Formula & Space group & Case & Method & Remark & Result \\
\hline
Cs2PdI2Cl4 & I4/mmm & Sr substituting for Cs, 1 in 8 & PET-MAD-S 1.6 (machine-learned potential) & - & substitutional energy -2.13 eV \\
As1 Ga7 P6 & No. 160 & neutral interstitial Cu, relative to the pure elements, supercell of 42 atoms & DFT-LDA & doubtful: it includes the strain energy of another functional's geometry & formation energy E$_{f}$ 1.86 eV \\
chi-WCo$_{3}$ & - & - & PBEsol+DMFT & - & largest lasting magnetic moment of any d shell in the paramagnetic regime 0.227 μ_B; largest unscreened (instantaneous) d-shell local moment 1.462 μ_B \\
Ta9As2Te16 & P1 & close pair & HSE06+D3(BJ) & - & density of states N(E) averaged over approximately E$_{F}$ ± 0.4 eV 0.314 states/eV per atom \\
TaNb3N5 & Cm & - & PET-MAD-S 1.6 (machine-learned potential) & - & bulk modulus B 260 GPa \\
Ge6 S1 Se4 Te1 & No. 1 & - & HSE06 hybrid DFT & - & calculated max. energy gap near E$_{F}$ 0.508 eV; calculated E$_{LUMO}$ − E$_{HOMO}$ 0.508 eV \\
Ag4 Cu5 & No. 139 & - & MACE-MPA-0 (machine-learned potential) & - & bulk modulus B 104 GPa \\
Y2PtTe & - & (11-20) film, about 10 Å thick (on the ordered crystal's own axes), with Pd for the outermost Pt & HSEsol+SOC & - & density of states N(E) averaged over approximately E$_{F}$ ± 0.2 eV 0.427 states/eV per atom \\
(1 1 0) Al1 Ta2 W1 surface & No. 123 & 4.7 Å thick layer & vdW-DF3-opt2 & doubtful: it includes the strain energy of another functional's geometry & surface energy γ 2.29 J m-2 \\
Hf1 Mo1 O4 & No. 141 & - & HSE06 hybrid DFT & - & calculated max. energy gap near E$_{F}$ 3.061 eV; calculated E$_{LUMO}$ − E$_{HOMO}$ 3.061 eV; maximum spin magnetic moment on a single atom 1.456 μ_B \\
Co2 Hf1 Si2 & No. 139 & Ti incorporated on the Hf sublattice, sublattice concentration 1/5 & DFT (PBEsol) & - & substitutional energy 0.72 eV \\
Ag4Cu & P4/nmm & - & GAM & - & density of states N(E) averaged over approximately E$_{F}$ ± 0.2 eV 0.279 states/eV per atom \\
Cr5 V3 & No. 229 & Co incorporated on the Cr sublattice (next to 8 Cr), sublattice concentration 1/20 & HSE06 hybrid DFT & - & substitutional energy 0.15 eV \\
Ba2Bi2Se5 & P-3m1 & neutral Bi-on-Se antisite (next to 6 Ba), 36-atom cell & r2SCAN+D3(BJ) & - & mean outward relaxation of the nearest neighbours around the defect 0.136 Å; maximum host-atom displacement 0.147 Å \\
Bi3 Sb1 Se3 Te3 & No. 8 & Pb incorporated on the Bi sublattice (site 2 of 3), sublattice concentration 1/9 & rVV10 & - & calculated max. energy gap near E$_{F}$ 0.244 eV; calculated E$_{LUMO}$ − E$_{HOMO}$ 0.000 eV \\
Cu4 Ge1 Ni2 Sc2 & No. 12 & - & DFT (PBEsol) & - & density of states N(E) averaged over approximately E$_{F}$ ± 0.4 eV 0.519 states/eV per atom; enthalpy of mixing ΔH$_{mix}$ from the C2/m end members Sc$_{2}$Ni$_{6}$Ge and Sc$_{2}$Cu$_{6}$Ge -20.64 meV atom⁻¹ \\
D022 niobium trialuminide & - & Na incorporated on the Al sublattice (site 2 of 2), 2.08% Na doping & r2SCAN+SOC & - & density of states N(E) averaged over approximately E$_{F}$ ± 0.4 eV 0.222 states/eV per atom \\
Cl2 Si1 Sr3 & No. 12 & S incorporated on the Cl sublattice, sublattice concentration 1/10 & WC & doubtful: it includes the strain energy of another functional's geometry & substitutional energy -0.29 eV \\
Ag4Cu3Al & R3m & - & EAM (force field) & - & C$_{44}$ 31.09 GPa; Poisson's ratio from the Hill-averaged bulk and shear moduli 0.364; longitudinal sound velocity v$_{l}$ (polycrystalline) 4.273 km s⁻¹; transverse wave speed c$_{T}$ in a polycrystalline solid 1.975 km s⁻¹; Debye temperature from elastic constants 266.6 K \\
Ga1 Ir1 O4 & No. 109 & C incorporated on the O sublattice (next to 2 Ga and 1 Ir), 3.12% C doping & r2SCAN meta-GGA & doubtful: the result may have an error that comes from the set-up or the analysis & avg. dopant–NN distance (3 neighbors) 2.075 Å \\
Ca1 Ni9 Sr2 & No. 160 & - & r2SCAN meta-GGA & - & crystallographic density D$_{x}$ 6.860 g/cm3; nearest-neighbor distance averaged over all atoms 2.548 Å; length of lattice vector a 5.067 Å; c-axis lattice parameter 24.29 Å; average distance d$_{avg}$ from Ca to the 16 nearest atoms 3.056 Å; average distance d$_{avg}$ from Sr to the 16 nearest atoms 3.075 Å \\
Fe1 Hf1 Mg1 Sc1 & No. 99 & - & PBEsol+DMFT & - & largest lasting magnetic moment of any d shell in the paramagnetic regime 0.301 μ_B; largest unscreened (instantaneous) d-shell local moment 1.700 μ_B; quasiparticle mass enhancement factor m*/m$_{b}$ 1.223 \\
(0 0 1) Pt4 Ru5 surface & No. 139 & 5.7 Å thick layer & DFT-LDA & doubtful: it includes the strain energy of another functional's geometry & surface energy γ 3.37 J m-2 \\
(0 1 0) Fe1 Sb1 Se1 surface & No. 14 & 6.0 Å thick layer & HSE06 hybrid DFT & - & calculated E$_{gap}$ 0.55 eV \\
(11$\bar{2}$0) Cu2 Ni1 Sr1 surface & No. 160 & 10.3 Å thick layer & rVV10 & doubtful: it includes the strain energy of another functional's geometry & surface energy γ 1.13 J m-2 \\
(1 1 0) Au1 Ga1 Sr4 surface & No. 123 & 5.4 Å thick layer & DFT (PBEsol) & - & WF 2.61 eV \\
K2NaSbO4 & I-4 & (100) surface, 9.2 Å film & HISS+SOC & - & E$_{vac}$ − E$_{VBM}$ 7.88 eV \\
C7 Si5 & No. 6 & Sn incorporated on the Si sublattice (site 5 of 5), sublattice concentration 1/20 & DFT-LDA & - & calculated max. energy gap near E$_{F}$ 0.536 eV; calculated E$_{LUMO}$ − E$_{HOMO}$ 0.536 eV \\
(0 0 1) Ta2 Ti1 W4 surface & No. 12 & 7.1 Å thick layer & r2SCAN meta-GGA & - & density of states N(E) averaged over approximately E$_{F}$ ± 0.2 eV 0.913 states/eV per atom \\
Co2 Fe1 Rh1 & No. 119 & - & DFT (PBEsol) & - & density of states N(E) averaged over approximately E$_{F}$ ± 0.2 eV 1.548 states/eV per atom; avg. Fermi velocity v$_{F}$ 2.284 10⁵ m/s; spin polarisation near the Fermi level -2.11 %; arithmetic mean of the Voigt and Reuss shear moduli 99.29 GPa; E$_{VRH}$ 251.0 GPa; C$_{11}$ 251.8 GPa \\
(1 1 0) Pt1 Te4 Y5 surface & No. 139 & 8.9 Å thick layer & DFT (PBEsol) & - & density of states N(E) averaged over approximately E$_{F}$ ± 0.2 eV 0.706 states/eV per atom \\
RuO2 & Pa-3 & Se substituting for Ru, 25% Se & r2SCAN meta-GGA & - & length of lattice vector a 4.962 Å; avg. dopant–NN distance (6 neighbors) 2.145 Å; ΔV/V (per-atom volumes) 7.787 % \\